First-principles data

formula  space group  theory  remark  result
La2Ni2O5  C2/c  HSE06 hybrid DFT  -  calculated least direct gap 3.28 eV
EuAgSeF  P4/nmm  r2SCAN meta-GGA  -  electrons per atom (filled shells, Ag 4d) 9.8; band centre from the Fermi level (filled shells, Ag 4d) -5.46 eV; electrons per atom (filled shells, Eu 5d) 0.9; band centre from the Fermi level (filled shells, Eu 5d) -5.47 eV; electrons per atom (filled shells, Eu 4f) 6.7; band centre from the Fermi level (filled shells, Eu 4f) -0.12 eV
SrMoF6  P-1  r²SCAN+U  -  calculated least direct gap 2.15 eV
K3ThU2O9  P3m1  r²SCAN+U  -  net spin moment (with spin-orbit coupling) 0.94 μB per formula unit
NbMnNi6  P4/mmm  r2SCAN meta-GGA  metallic, and in good metals electrons carry most of the heat  bulk over shear modulus 2.07; longitudinal sound speed 6.14 km/s; transverse sound speed 3.33 km/s; mean sound speed 3.71 km/s; Debye temperature 488 K; minimum lattice thermal conductivity 1.4 W/(m K)
Mg6Ni7Al16  Fm-3m  r2SCAN meta-GGA  -  reflectance (450 nm) 57 %; reflectance (550 nm) 61 %; reflectance (633 nm) 63 %; reflectance (650 nm) 63 %
CaPd  Pnma  r2SCAN meta-GGA  -  volume 23.2 Å³/atom
Pd4Au4Sn  I4/mmm  r2SCAN meta-GGA  -  reflectance (450 nm) 52 %; reflectance (550 nm) 57 %; reflectance (633 nm) 59 %; reflectance (650 nm) 61 %